First-principles data

Q: What does transition-state theory on optB88-vdW//r2SCAN+rVV10 (no better than guessing on published processes) give for the initial uptake of bis(ethylcyclopentadienyl)ruthenium after the inhibitor benzotriazole (100 Pa; a layer with a one-molecule gap in each cell wherever it stays) on uncovered Ru(0001) compared with a SiOCH surrogate, methylated amorphous SiO2 carrying 2.8 Si-bound CH3 and 1.4 OH per nm² (gas-phase precursor at a pressure of 10 Pa) (remark: r2SCAN+rVV10 missed its lab check on sticking probabilities; first steps on ideal surfaces, not a film's selectivity; one patch of a glass that a learned potential made; the slab may have a lower form; this approach missed its lab check on selectivity; uptake on Ru(0001) may be too high; uptake on SiOCH may be too high)?
A: The log10 of the uptake selectivity for Ru(0001) over SiOCH (ratio of rates) at 250 °C is 14.7 and the log10 of the uptake selectivity for Ru(0001) over SiOCH (ratio of rates) at 350 °C is 12.4.